Relaxed structures from a DFT study of these cases:
- a Si vacancy with added H near the interface of HfSiO4 on Si(001)
- a Si vacancy near the interface of HfSiO4 on Si(001)

They can include metastable forms and reference structures, such as a clean host or a free molecule. Learned potentials proposed many of the starting structures, and made any amorphous part.

A periodic cell (H5Hf19O88Si122, charge -2, net moment 1 μB), relaxed in r2SCAN:
234
Lattice="10.8885 0 0 0 10.8885 0 -1.2979 0.0441 32.6726" pbc="T T T"
O 3.577 6.839 0.046
O 9.241 1.459 0.133
O 1.195 3.969 0.057
Si 4.814 5.801 0.431
Si 5.62 10.274 0.436
Si 0.24 5.255 0.455
Si 8.099 2.527 0.634
Si 7.425 8.682 0.622
Si 10.345 0.375 0.681
Si 2.271 2.919 0.747
Si 2.545 7.951 0.722
Si 9.315 4.216 1.729
Si 6.468 1.272 1.758
Si 6.438 6.905 1.788
Si 3.832 9.563 1.842
Si 3.833 4.185 1.903
Si 9.183 9.602 1.877
Si 1.032 1.444 2.038
Si 1.093 6.76 2.057
Si 5.181 2.721 3.15
Si 7.875 5.524 3.088
Si 2.456 0.03 3.227
Si 10.548 8.208 3.223
Si 7.845 0.062 3.273
Si 10.569 2.879 3.285
Si 5.112 8.186 3.275
Si 2.494 5.465 3.385
Si 6.549 4.124 4.5
Si 3.793 1.421 4.575
Si 9.209 1.464 4.6
Si 9.175 6.856 4.566
Si 1.068 9.563 4.572
Si 6.485 9.572 4.613
Si 1.066 4.138 4.683
Si 3.808 6.868 4.696
Si 10.597 0.073 5.919
Si 5.202 5.471 5.945
Si 5.133 0.063 5.96
Si 2.429 2.748 5.983
Si 7.864 2.809 5.958
Si 10.561 5.528 5.962
Si 2.41 8.237 5.991
Si 7.845 8.213 5.962
Si 1.057 1.399 7.34
Si 6.501 1.434 7.304
Si 3.804 4.137 7.302
Si 9.221 4.16 7.34
Si 6.511 6.85 7.348
Si 1.034 6.88 7.324
Si 3.774 9.604 7.347
Si 9.228 9.596 7.282
Si 7.862 0.059 8.649
Si 2.425 5.512 8.644
Si 2.413 0.061 8.721
Si -0.307 2.782 8.691
Si 5.156 2.796 8.672
Si 7.874 5.514 8.721
Si 5.136 8.226 8.7
Si -0.313 8.251 8.671
Si 3.812 1.443 10.035
Si 9.192 1.418 10.036
Si 1.081 4.162 10.027
Si 6.49 4.154 10.065
Si 3.745 6.866 10.052
Si 9.226 6.912 10.057
Si 1.037 9.577 10.064
Si 6.522 9.595 10.051
Si -0.361 0.035 11.392
Si 5.165 0.091 11.398
Si 2.474 2.826 11.382
Si 7.813 2.752 11.416
Si -0.279 5.545 11.376
Si 5.135 5.542 11.415
Si 2.401 8.231 11.438
Si 7.872 8.248 11.453
Si 1.072 1.425 12.618
Si 9.216 4.17 12.661
Si 3.853 9.564 12.735
Si 3.806 4.182 12.815
Si 1.033 6.872 12.831
Si 6.424 6.946 12.801
Si 6.52 1.372 12.856
Si 9.137 9.68 12.86
Si -0.26 2.799 13.928
Si 2.425 0.069 13.967
Si 7.8 5.466 14.022
Si 5.138 2.778 14.194
Si 2.462 5.552 14.197
Si -0.377 8.255 14.167
Si 5.32 8.505 14.245
Si 7.634 10.798 14.349
Si 9.247 1.445 15.193
Si 1.045 4.093 15.373
Si 9.013 6.891 15.433
Si 3.919 6.987 15.405
Si 1.141 9.619 15.406
Si 3.655 1.407 15.462
Si 6.576 4.094 15.55
Si -0.547 5.333 16.53
Si -0.164 0.274 16.561
Si 8.359 2.965 16.735
Si 5.533 5.868 16.674
Si 2.003 2.489 16.845
Si 2.785 8.547 16.755
Si 4.98 10.793 16.752
Si 7.281 7.425 17.037
H 6.883 8.862 16.966
O 9.344 4.216 17.21
O 0.867 1.346 17.378
O 3.872 9.664 17.538
H 9.949 10.422 17.59
O 0.265 6.191 17.659
H 5.033 5.448 18.008
O 5.337 0.858 18.083
O 8.224 2.076 18.086
O 2.132 8.171 18.237
O 2.403 2.998 18.342
O 7.693 7.151 18.615
Hf 0.62 7.154 19.267
O 3.166 0.631 19.631
Si 4.799 0.99 19.584
Hf 3.227 9.384 19.749
O -0.296 0.439 19.819
O 9.932 8.53 19.767
Hf 8.859 1.724 19.908
Hf 1.54 2.071 19.905
O 9.918 5.855 20.103
O 4.188 7.721 20.095
O -0.091 3.222 20.177
O 7.565 0.353 20.283
O 5.116 2.418 20.259
O 4.376 5.03 20.272
O 1.984 6.222 20.276
O 1.306 9.219 20.274
Hf 8.321 7.212 20.427
O 5.237 10.515 20.432
O 8.36 3.629 20.48
Si -0.2 9.825 20.466
Si 3.54 6.355 20.716
Si 9.762 4.352 20.776
Si 4.25 3.594 21.006
O 2.712 3.14 21.061
O 7.613 8.942 21.27
Si 6.651 10.333 21.397
O 7.077 6.184 21.729
O 1.385 0.935 21.875
O 3.18 9.737 22.035
O -0.589 9.868 22.038
O 9.345 1.634 22.103
O 3.607 6.562 22.304
O 9.967 4.68 22.366
O 4.889 3.861 22.516
O 9.303 7.327 22.454
O 6.921 0.534 22.627
O 5.742 9.22 22.593
Si 2.666 0.264 22.68
O 3.827 1.328 22.926
Si 8.019 1.638 23.1
Hf 7.321 7.984 23.202
Hf -0.178 0.375 23.27
Hf 6.556 5.014 23.348
Si 9.656 5.98 23.299
Hf 4.109 8.193 23.284
O 7.317 3.067 23.369
O 5.72 6.947 23.905
O 2.059 7.972 24.02
O 8.25 5.814 24.131
O 1.852 10.872 24.077
Hf 4.569 2.651 24.186
O 8.896 0.964 24.339
O 0.047 6.122 24.259
O 7.822 9.111 24.688
Si 1.348 6.801 24.906
O -0.233 10 24.94
O 5.68 1.283 25.018
O 5.616 4.355 25.194
O 2.47 5.666 25.236
O 3.962 9.196 25.158
O 3.01 3.099 25.33
Hf 1.737 9.43 25.695
Hf 8.866 10.306 25.773
Si 2.54 4.375 26.209
O 0.978 7.675 26.22
Si 5.917 1.077 26.578
Si 4.523 9.253 26.68
O 7.454 0.661 26.917
O -1.049 1.187 26.942
O 1.077 4.273 26.934
O 5.652 8.151 27.058
O 5.064 10.711 27.084
Hf 5.715 4.397 27.215
O 1.228 10.655 27.184
O 5.638 2.467 27.319
O 9 9.172 27.402
O 3.594 4.585 27.458
O 3.165 9.09 27.531
O 7.636 4.706 27.735
Si 0.221 0.781 27.8
O 1.136 2.019 28.399
O 5.195 6.138 28.646
Si 5.808 7.645 28.615
Hf 8.42 1.093 28.665
Hf 0.61 4.101 28.78
O 9.582 3.207 28.887
Si 8.486 8.89 28.896
Si 8.657 4.598 28.984
O 7.394 7.678 28.986
O 3.53 0.845 29.062
O -0.914 5.612 29.055
O -0.574 0.29 29.162
O 5.26 3.802 29.546
O 7.852 10.265 29.462
Si 2.308 1.699 29.585
O 1.63 5.723 29.636
O 4.921 8.562 29.587
Hf 3.689 5.044 29.7
Hf 3.36 9.772 29.653
O 7.193 2.075 29.781
O -1.079 8.508 29.819
O 2.413 3.312 29.897
O 1.622 8.787 29.926
O 7.734 4.553 30.327
Si 6.561 3.398 30.427
Hf 0.19 7.028 30.404
O 1.566 0.693 30.625
Hf 0.195 10.116 30.745
O 3.852 10.272 31.549
O 3.973 5.404 31.586
O -0.953 6.122 31.715
H 6.549 8.324 31.923
O 6.112 3.203 31.955
O -1.058 10.82 32.027
O 0.394 8.447 32.055
H 1.681 2.265 32.327

A periodic cell (H5Hf19O88Si122, charge -1), relaxed in r2SCAN:
234
Lattice="10.8885 0 0 0 10.8885 0 -1.2979 0.0441 32.6726" pbc="T T T"
O 9.262 1.427 0.133
O 1.227 3.936 0.054
O 3.605 6.811 0.061
Si 4.84 5.771 0.428
Si 5.644 10.243 0.432
Si 0.268 5.218 0.452
Si 8.122 2.498 0.63
Si 7.452 8.649 0.611
Si 10.365 0.345 0.685
Si 2.301 2.883 0.739
Si 2.565 7.921 0.716
Si 9.348 4.177 1.728
Si 6.5 1.232 1.76
Si 6.471 6.87 1.779
Si 3.864 9.523 1.841
Si 3.865 4.147 1.897
Si 9.208 9.565 1.876
Si 1.064 1.408 2.034
Si 1.124 6.72 2.055
Si 5.212 2.681 3.145
Si 7.907 5.488 3.078
Si 10.579 8.169 3.216
Si 2.491 10.879 3.217
Si 7.876 0.019 3.276
Si 10.603 2.84 3.283
Si 5.147 8.143 3.271
Si 2.527 5.423 3.382
Si 6.586 4.085 4.489
Si 3.83 1.375 4.568
Si 9.25 1.418 4.597
Si 9.21 6.812 4.558
Si 1.109 9.518 4.56
Si 6.523 9.522 4.616
Si 1.102 4.093 4.682
Si 3.847 6.82 4.693
Si 10.646 0.026 5.91
Si 7.903 2.77 5.944
Si 5.241 5.419 5.941
Si 5.169 0.014 5.955
Si 2.467 2.695 5.976
Si 10.592 5.482 5.952
Si 2.448 8.19 5.983
Si 7.89 8.163 5.965
Si 1.102 1.345 7.342
Si 6.548 1.389 7.284
Si 3.846 4.072 7.294
Si 9.262 4.108 7.335
Si 1.069 6.826 7.31
Si 6.556 6.791 7.345
Si 9.291 9.546 7.274
Si 3.812 9.552 7.343
Si 7.934 0.03 8.615
Si 2.45 5.439 8.616
Si -0.26 2.732 8.689
Si 5.197 2.721 8.668
Si 7.914 5.449 8.727
Si -0.259 8.196 8.675
Si 5.18 8.17 8.688
Si 2.456 10.891 8.731
Si 9.253 1.366 10.043
Si 1.127 4.097 10.031
Si 3.774 6.782 10.002
Si 6.598 9.568 9.987
Si 3.856 1.373 10.051
Si 6.534 4.068 10.061
Si 9.277 6.846 10.053
Si 1.101 9.508 10.085
Si 7.871 2.694 11.436
Si 2.525 2.764 11.399
Si -0.227 5.489 11.384
Si 5.152 5.466 11.375
Si 2.499 8.145 11.444
Si 7.897 8.209 11.407
Si -0.289 10.874 11.404
Si 5.241 10.882 11.389
Si 1.189 1.311 12.651
Si 9.225 4.162 12.673
Si 6.296 7.038 12.67
Si 4.137 9.299 12.716
Si 3.853 4.126 12.833
Si 1.105 6.804 12.835
Si 9.226 9.565 12.829
Si 6.524 1.331 12.865
Si -0.212 2.736 13.936
Si 7.739 5.555 14.005
Si 2.651 10.784 13.98
Si 5.173 2.737 14.235
Si 2.465 5.445 14.231
Si -0.296 8.178 14.168
Si 7.83 10.834 14.281
H 4.402 7.718 14.639
Si 9.334 1.435 15.289
Si 1.046 4.022 15.418
Si 9.057 6.863 15.422
Si 1.222 9.568 15.376
Si 3.717 1.342 15.509
Si 6.617 4.109 15.538
Si 3.803 6.801 15.651
Si 6.461 9.499 15.675
Si -0.079 0.193 16.581
Si -0.518 5.32 16.553
Si 5.664 5.89 16.727
Si 8.372 2.978 16.764
Si 2.036 2.434 16.872
Si 7.295 7.639 16.876
Si 2.762 8.543 16.852
Si 4.972 10.784 16.857
O 9.366 4.214 17.242
O 0.93 1.265 17.392
O 3.858 9.658 17.598
H 10.066 10.286 17.59
O 0.29 6.214 17.652
O 5.313 0.881 18.148
O 8.186 2.082 18.091
H 5.295 5.5 18.111
O 2.048 8.246 18.305
O 2.386 2.989 18.36
O 7.6 7.543 18.509
Hf 0.548 7.189 19.293
Si 4.746 1.029 19.635
O 3.114 0.668 19.666
O -0.347 0.476 19.835
O 9.885 8.583 19.775
Hf 8.804 1.751 19.938
Hf 1.488 2.113 19.949
Hf 3.166 9.434 19.853
O 9.784 5.905 20.005
O -0.151 3.278 20.132
O 4.117 7.753 20.124
O 7.487 0.411 20.308
O 5.056 2.468 20.28
O 4.29 5.069 20.265
O 1.9 6.268 20.319
Hf 8.215 7.311 20.347
O 1.245 9.251 20.352
O 8.29 3.66 20.46
Si -0.257 9.868 20.504
O 5.173 10.558 20.486
Si 9.685 4.407 20.715
Si 3.466 6.388 20.745
Si 4.189 3.643 21.022
O 2.649 3.192 21.09
O 7.569 9.004 21.271
Si 6.595 10.379 21.434
O 7.017 6.242 21.662
O 1.35 0.973 21.895
O 9.303 1.686 22.114
O 3.142 9.778 22.066
O -0.663 9.929 22.067
O 9.937 4.748 22.292
O 3.56 6.579 22.331
O 9.265 7.378 22.365
O 4.848 3.915 22.517
O 5.71 9.254 22.61
Si 2.635 0.314 22.711
O 6.888 0.572 22.66
O 3.803 1.373 22.927
Si 7.985 1.681 23.121
Si 9.631 6.045 23.225
Hf 7.313 8.017 23.188
Hf -0.212 0.421 23.302
Hf 6.517 5.066 23.312
Hf 4.089 8.213 23.305
O 7.273 3.11 23.371
O 5.702 6.974 23.891
O 2.038 8.007 24.023
O 8.221 5.893 24.058
O 1.824 10.919 24.105
Hf 4.573 2.687 24.194
O 0.013 6.184 24.196
O 8.87 1.01 24.357
O 7.813 9.138 24.672
Si 1.312 6.827 24.886
O 5.664 1.299 25.02
O -0.258 10.035 24.952
O 5.608 4.396 25.18
O 2.419 5.68 25.221
O 3.945 9.21 25.164
O 3.008 3.127 25.326
Hf 1.716 9.444 25.708
Hf 8.839 10.33 25.785
Si 2.52 4.398 26.204
O 0.937 7.691 26.206
Si 5.894 1.095 26.582
Si 4.511 9.262 26.685
O 7.431 0.683 26.928
O 1.062 4.274 26.935
O -1.065 1.186 26.954
O 5.641 8.159 27.056
O 5.05 10.722 27.082
Hf 5.704 4.42 27.204
O 1.201 10.635 27.216
O 5.604 2.491 27.308
O 3.579 4.617 27.447
O 8.977 9.189 27.405
O 3.152 9.094 27.532
O 7.626 4.707 27.731
Si 0.201 0.778 27.817
O 1.127 2.015 28.398
O 5.192 6.139 28.643
Si 5.799 7.649 28.613
Hf 8.403 1.093 28.679
Hf 0.598 4.093 28.78
O 9.568 3.205 28.892
Si 8.473 8.893 28.901
Si 8.644 4.597 28.983
O 7.385 7.678 28.985
O 3.538 0.845 29.055
O -0.926 5.61 29.054
O -0.591 0.298 29.184
O 7.838 10.263 29.475
Si 2.31 1.694 29.574
O 5.246 3.801 29.553
O 1.619 5.715 29.639
O 4.911 8.564 29.585
Hf 3.681 5.042 29.693
Hf 3.35 9.774 29.654
O 7.173 2.075 29.785
O -1.086 8.504 29.816
O 2.407 3.307 29.891
O 1.619 8.769 29.923
O 7.721 4.554 30.326
Si 6.548 3.4 30.432
Hf 0.178 7.013 30.395
O 1.579 0.665 30.604
Hf 0.199 10.095 30.734
O 3.987 5.385 31.581
O 3.86 10.261 31.554
O -0.944 6.092 31.718
H 6.583 8.29 31.915
O 6.123 3.191 31.968
O -1.035 10.784 32.04
O 0.409 8.418 32.055
H 1.711 2.225 32.322

A periodic cell (H5Hf19O88Si122, charge -1), relaxed in r2SCAN:
234
Lattice="10.8885 0 0 0 10.8885 0 -1.2979 0.0441 32.6726" pbc="T T T"
O 9.211 1.425 0.147
O 1.15 3.938 0.081
O 3.543 6.81 0.065
Si 4.784 5.774 0.438
Si 0.21 5.238 0.457
Si 5.586 10.25 0.451
Si 8.072 2.501 0.635
Si 7.383 8.65 0.647
Si 10.32 0.344 0.686
Si 2.515 7.929 0.731
Si 2.229 2.89 0.765
Si 9.277 4.194 1.736
Si 6.434 1.25 1.766
Si 6.389 6.878 1.817
Si 3.794 4.16 1.913
Si 3.794 9.542 1.857
Si 9.146 9.578 1.89
Si 0.989 1.418 2.06
Si 1.054 6.741 2.064
Si 7.829 5.49 3.103
Si 5.137 2.691 3.159
Si 10.502 8.178 3.236
Si 2.409 10.887 3.244
Si 7.801 0.034 3.286
Si 10.519 2.854 3.3
Si 5.056 8.162 3.298
Si 2.448 5.439 3.394
Si 6.497 4.094 4.518
Si 3.746 1.393 4.587
Si 9.156 1.439 4.618
Si 9.126 6.825 4.58
Si 1.013 9.535 4.59
Si 6.437 9.544 4.63
Si 1.016 4.116 4.695
Si 3.741 6.847 4.718
Si 10.538 0.042 5.936
Si 5.076 0.029 5.975
Si 2.377 2.722 5.989
Si 7.805 2.775 5.982
Si 5.147 5.452 5.952
Si 10.504 5.497 5.98
Si 2.33 8.203 6.025
Si 7.792 8.176 5.979
Si 1.001 1.373 7.346
Si 6.44 1.395 7.328
Si 3.742 4.126 7.3
Si 9.164 9.566 7.302
Si 9.164 4.13 7.361
Si 6.459 6.812 7.37
Si 0.938 6.853 7.373
Si 3.714 9.567 7.361
Si 2.348 0.026 8.724
Si 7.798 0.012 8.68
Si 10.526 2.749 8.704
Si 5.095 2.786 8.661
Si 2.355 5.48 8.659
Si 5.077 8.188 8.715
Si 10.446 8.21 8.734
Si 7.814 5.472 8.758
Si 9.14 1.375 10.047
Si 3.734 1.453 10.001
Si 1.007 4.138 10.043
Si 6.442 4.093 10.089
Si 3.699 6.817 10.058
Si 0.96 9.54 10.063
Si 6.448 9.549 10.09
Si 9.075 6.879 10.171
Si 5.112 0.134 11.341
Si 2.39 2.779 11.388
Si -0.336 5.525 11.409
Si 5.051 5.451 11.427
Si 2.329 8.185 11.409
Si -0.424 10.881 11.409
Si 7.788 2.705 11.45
Si 7.628 8.168 11.632
Si 0.989 1.401 12.641
Si 3.68 9.7 12.592
Si 9.166 4.146 12.692
Si 3.741 4.099 12.816
Si 1.041 6.813 12.845
Si 6.444 1.346 12.882
Si 9.126 9.547 12.853
Si 6.127 6.764 13.045
H 4.632 8.997 13.481
Si 2.364 0.095 14.016
Si -0.263 2.821 13.96
Si 7.745 5.4 14.085
Si 5.115 2.766 14.239
Si 2.57 5.591 14.208
Si -0.358 8.178 14.178
Si 7.765 10.829 14.288
Si 4.385 7.09 15.098
Si 9.318 1.421 15.273
Si 1.119 4.104 15.384
Si 9.036 6.823 15.427
Si 1.177 9.53 15.414
Si 3.683 1.37 15.502
Si 6.589 4.027 15.635
Si 6.451 9.412 15.702
Si -0.51 5.294 16.525
Si -0.097 0.194 16.599
Si 5.66 5.917 16.655
Si 2.965 8.518 16.672
Si 8.385 2.928 16.784
Si 5.006 10.823 16.811
Si 2.039 2.471 16.854
Si 7.338 7.58 16.945
O 9.389 4.174 17.211
O 0.911 1.311 17.344
O 0.286 6.192 17.62
O 3.907 9.698 17.553
H 10.006 10.37 17.635
H 4.907 5.67 17.913
O 5.392 0.904 18.098
O 8.25 2.037 18.117
O 2.33 7.997 18.115
O 2.414 2.997 18.344
O 7.692 7.501 18.558
Hf 0.711 7.187 19.195
O 3.22 0.668 19.637
Si 4.846 1.029 19.601
O 10.018 8.546 19.742
Hf 3.339 9.406 19.744
O -0.243 0.473 19.81
Hf 8.906 1.737 19.946
Hf 1.583 2.102 19.949
O 9.922 5.894 20.022
O 4.248 7.732 20.13
O 1.386 9.264 20.076
O -0.049 3.26 20.158
O 7.589 0.387 20.3
O 5.17 2.456 20.264
O 4.409 5.054 20.258
O 2.011 6.258 20.281
Hf 8.359 7.283 20.376
Si -0.114 9.847 20.419
O 5.279 10.534 20.425
O 8.399 3.651 20.458
Si 9.794 4.401 20.727
Si 3.57 6.369 20.728
Si 4.299 3.627 21.01
O 2.76 3.18 21.078
O 7.684 8.989 21.282
Si 6.691 10.357 21.416
O 7.129 6.217 21.677
O 1.44 0.965 21.872
O 3.203 9.746 21.998
O -0.438 9.857 22.001
O 9.397 1.628 22.103
O -0.874 4.731 22.312
O 3.629 6.557 22.316
O 9.354 7.367 22.399
O 4.944 3.886 22.512
O 6.961 0.56 22.643
O 5.783 9.237 22.575
Si 2.717 0.277 22.669
O 3.884 1.335 22.91
Si 8.074 1.653 23.11
Si 9.708 6.025 23.249
Hf 7.379 7.995 23.182
Hf -0.122 0.366 23.269
Hf 6.613 5.032 23.32
Hf 4.157 8.196 23.279
O 7.401 3.1 23.357
O 5.766 6.956 23.874
O 2.112 7.985 24.014
O 8.298 5.875 24.083
O 1.902 10.877 24.065
Hf 4.596 2.676 24.184
O 0.088 6.154 24.22
O 8.953 0.97 24.338
O 7.868 9.128 24.665
Si 1.389 6.812 24.888
O -0.189 10 24.93
O 5.716 1.313 25.006
O 4.011 9.197 25.149
O 5.66 4.368 25.174
O 2.493 5.663 25.227
O 3.036 3.104 25.326
Hf 1.78 9.433 25.697
Hf 8.908 10.308 25.774
Si 2.557 4.378 26.207
O 1.015 7.68 26.205
Si 5.945 1.091 26.566
Si 4.559 9.263 26.676
O 7.479 0.661 26.903
O -1.027 1.178 26.942
O 1.094 4.271 26.93
O 5.683 8.163 27.065
O 5.082 10.732 27.066
Hf 5.734 4.409 27.204
O 1.24 10.637 27.193
O 5.668 2.48 27.311
O 9.015 9.163 27.396
O 3.612 4.587 27.454
O 3.194 9.098 27.519
O 7.648 4.713 27.741
Si 0.238 0.77 27.807
O 1.151 2.012 28.4
O 5.204 6.141 28.646
Si 5.821 7.646 28.621
Hf 8.432 1.091 28.661
Hf 0.621 4.094 28.775
O 9.591 3.202 28.885
Si 8.498 8.885 28.891
Si 8.665 4.592 28.991
O 7.407 7.673 28.995
O 3.542 0.835 29.077
O -0.905 5.605 29.064
O -0.565 0.285 29.168
O 5.268 3.802 29.547
O 7.862 10.262 29.451
Si 2.317 1.693 29.592
O 1.635 5.717 29.637
O 4.93 8.562 29.592
Hf 3.699 5.04 29.7
Hf 3.362 9.761 29.655
O 7.199 2.064 29.779
O -1.07 8.503 29.819
O 2.422 3.307 29.9
O 1.622 8.78 29.931
O 7.742 4.537 30.335
Si 6.565 3.385 30.426
Hf 0.188 7.015 30.406
O 1.567 0.689 30.631
Hf 0.197 10.109 30.75
O 3.959 5.392 31.597
O 3.831 10.246 31.564
O -0.957 6.106 31.722
O 6.104 3.181 31.952
H 6.504 8.279 31.951
O -1.065 10.8 32.041
O 0.383 8.435 32.06
H 1.634 2.23 32.346

A periodic cell (H5Hf19O88Si122, charge -1), relaxed in r2SCAN:
234
Lattice="10.8885 0 0 0 10.8885 0 -1.2979 0.0441 32.6726" pbc="T T T"
O 9.251 1.385 0.134
O 1.214 3.895 0.063
O 3.592 6.774 0.067
Si 4.828 5.732 0.433
Si 5.628 10.2 0.442
Si 0.258 5.181 0.457
Si 8.111 2.457 0.63
Si 7.436 8.604 0.621
Si 10.355 0.304 0.687
Si 2.287 2.84 0.749
Si 2.551 7.886 0.719
Si 9.336 4.132 1.738
Si 6.488 1.192 1.766
Si 6.46 6.822 1.792
Si 3.854 4.105 1.902
Si 3.85 9.477 1.86
Si 9.197 9.523 1.879
Si 1.049 1.364 2.045
Si 1.11 6.684 2.059
Si 7.894 5.438 3.096
Si 5.197 2.637 3.155
Si 10.563 8.126 3.227
Si 2.472 10.835 3.237
Si 10.589 2.793 3.299
Si 5.136 8.09 3.287
Si 7.864 10.864 3.283
Si 2.513 5.381 3.385
Si 6.571 4.031 4.51
Si 3.816 1.331 4.585
Si 9.234 1.369 4.614
Si 9.199 6.767 4.573
Si 1.087 9.471 4.581
Si 6.513 9.475 4.627
Si 1.095 4.049 4.692
Si 3.836 6.761 4.709
Si 10.618 10.862 5.941
Si 2.455 2.653 5.997
Si 7.883 2.71 5.968
Si 5.22 5.353 5.971
Si 10.589 5.438 5.965
Si 2.442 8.143 5.991
Si 7.873 8.111 5.982
Si 5.156 10.853 5.966
Si 6.528 1.321 7.317
Si 3.841 3.995 7.348
Si 9.247 4.065 7.336
Si 1.079 6.778 7.323
Si 9.259 9.49 7.315
Si 1.087 1.3 7.356
Si 6.528 6.744 7.36
Si 3.799 9.507 7.359
Si 2.462 5.404 8.648
Si 5.182 2.617 8.734
Si -0.283 2.686 8.69
Si 7.892 5.397 8.721
Si -0.254 8.143 8.682
Si 5.155 8.126 8.714
Si 7.874 10.837 8.677
Si 2.448 10.851 8.748
Si 9.219 1.317 10.037
Si 1.122 4.048 10.02
Si 9.259 6.805 10.025
Si 6.516 4.021 10.07
Si 3.785 6.747 10.059
Si 1.09 9.48 10.096
Si 6.538 9.477 10.09
Si 3.849 1.244 10.155
Si -0.283 5.415 11.333
Si 7.842 2.626 11.437
Si 2.519 2.736 11.399
Si 5.217 5.456 11.404
Si 7.893 8.098 11.427
Si -0.309 10.859 11.396
Si 2.43 8.085 11.468
Si 5.144 10.676 11.598
Si 1.14 1.329 12.646
Si 9.253 4.056 12.661
Si 3.839 4.148 12.795
Si 0.992 6.763 12.773
Si 6.408 6.922 12.796
Si 9.203 9.535 12.793
Si 6.45 1.301 12.878
Si 3.824 9.155 13.071
Si -0.157 2.779 13.944
Si 7.828 5.43 13.932
Si 2.448 10.842 14.028
Si 2.493 5.583 14.13
Si -0.331 8.185 14.149
Si 5.133 2.773 14.228
Si 7.876 10.894 14.23
Si 3.832 7.405 15.005
Si 9.273 1.575 15.279
Si 1.109 4.135 15.41
Si 9.049 6.835 15.352
Si 1.026 9.653 15.448
Si 3.639 1.389 15.469
Si 6.524 4.227 15.514
Si 5.497 6.257 16.243
Si 6.95 9.911 16.224
Si -0.52 5.363 16.529
Si -0.211 0.33 16.624
Si 2.697 8.632 16.748
Si 8.273 3.103 16.776
Si 7.324 7.623 16.809
Si 2.022 2.506 16.875
Si 4.886 10.888 16.855
O 9.357 4.269 17.226
H 7.74 10.593 17.289
O 0.871 1.372 17.384
H 4.733 6.068 17.52
O 3.814 9.732 17.541
O 0.272 6.262 17.629
H 9.943 10.482 17.673
O 5.239 0.99 18.124
O 8.131 2.178 18.092
O 2.145 8.171 18.237
O 2.402 3.018 18.369
O 7.583 7.434 18.439
Hf 0.568 7.229 19.257
Si 4.712 1.073 19.633
O 3.091 0.689 19.669
O 9.867 8.606 19.723
O -0.36 0.516 19.821
Hf 3.18 9.442 19.797
Hf 8.792 1.794 19.92
Hf 1.477 2.141 19.943
O 9.798 5.931 19.985
O -0.164 3.302 20.107
O 4.136 7.781 20.135
O 4.291 5.091 20.234
O 1.235 9.284 20.221
O 7.486 0.429 20.265
O 5.046 2.492 20.296
O 1.902 6.306 20.306
Hf 8.207 7.303 20.3
Si -0.27 9.892 20.448
O 5.171 10.575 20.426
O 8.286 3.699 20.461
Si 9.689 4.439 20.7
Si 3.47 6.409 20.727
Si 4.175 3.678 21.015
O 2.634 3.228 21.086
O 7.554 9.008 21.206
Si 6.592 10.39 21.386
O 7.018 6.252 21.63
O 1.343 0.997 21.878
O 3.121 9.788 22.016
O -0.635 9.926 22.022
O 9.293 1.694 22.09
O 9.951 4.771 22.274
O 3.557 6.58 22.316
O 9.255 7.394 22.326
O 4.836 3.944 22.508
O 6.885 0.574 22.619
O 5.703 9.269 22.562
Si 2.63 0.324 22.679
O 3.804 1.377 22.9
Si 7.977 1.682 23.099
Hf 7.305 8.032 23.14
Si 9.629 6.069 23.198
Hf -0.216 0.417 23.275
Hf 6.514 5.078 23.297
Hf 4.083 8.227 23.269
O 7.255 3.108 23.351
O 5.701 6.989 23.855
O 8.219 5.907 24.027
O 2.043 8.008 24.001
O 1.823 10.917 24.073
Hf 4.579 2.691 24.173
O 0.004 6.211 24.175
O 8.863 1.004 24.329
O 7.816 9.142 24.631
Si 1.312 6.832 24.867
O -0.259 10.035 24.923
O 5.664 1.295 24.997
O 3.95 9.206 25.141
O 5.613 4.404 25.165
O 2.404 5.673 25.207
O 3.015 3.127 25.306
Hf 1.723 9.446 25.687
Hf 8.839 10.322 25.764
Si 2.516 4.391 26.191
O 0.941 7.698 26.186
Si 5.892 1.087 26.56
Si 4.51 9.252 26.668
O 7.431 0.678 26.905
O -1.068 1.169 26.941
O 1.061 4.255 26.924
O 5.631 8.141 27.041
O 5.055 10.711 27.06
Hf 5.7 4.412 27.193
O 1.198 10.628 27.194
O 5.595 2.483 27.286
O 3.575 4.609 27.434
O 8.972 9.174 27.381
O 3.149 9.091 27.512
O 7.62 4.688 27.726
Si 0.197 0.762 27.807
O 1.123 1.996 28.391
O 5.188 6.123 28.637
Si 5.793 7.633 28.598
Hf 8.398 1.073 28.664
Hf 0.594 4.073 28.771
O 9.563 3.182 28.882
Si 8.472 8.872 28.879
Si 8.638 4.572 28.978
O -0.933 5.586 29.049
O 7.381 7.66 28.961
O 3.537 0.825 29.055
O -0.595 0.274 29.17
O 5.241 3.782 29.549
O 7.834 10.242 29.454
Si 2.306 1.673 29.569
O 1.611 5.693 29.634
O 4.908 8.55 29.57
Hf 3.678 5.022 29.692
Hf 3.345 9.755 29.655
O 7.164 2.05 29.769
O -1.091 8.479 29.801
O 2.403 3.286 29.884
O 1.614 8.749 29.914
O 7.715 4.526 30.322
Si 6.542 3.372 30.427
Hf 0.168 6.985 30.396
O 1.572 0.641 30.593
Hf 0.192 10.07 30.727
O 3.975 5.356 31.581
O 3.843 10.222 31.561
O -0.945 6.054 31.719
H 6.562 8.246 31.923
O 6.12 3.152 31.963
O 0.406 8.388 32.049
O -1.041 10.752 32.038
H 1.692 2.181 32.329
